Computed values

When Pt3Cu4 in R3 is calculated with r2SCAN, the Vzz(Pt) is -3.09 ×10²¹ V/m² and the EFG asymmetry parameter η at the Pt site is 0.98. We ran r2SCAN on Cr4RuIr3 in I4/mmm and found that its Vzz(Ru) is 2.02 ×10²¹ V/m². We ran r2SCAN on Pt2Pd2Ni in R-3m and found that its Vzz(Pt) is 2.31 ×10²¹ V/m² and its EFG asymmetry parameter η at the Pt site is 0.00. We ran r²SCAN+rVV10 on AuRb3Te in P21/m and found that its Vzz(Au) is -24.3 ×10²¹ V/m², its EFG asymmetry parameter η at the Au site is 0.83, its Au NQCC (absolute value) is 321 MHz and its highest pure quadrupole resonance frequency of gold is 178 MHz.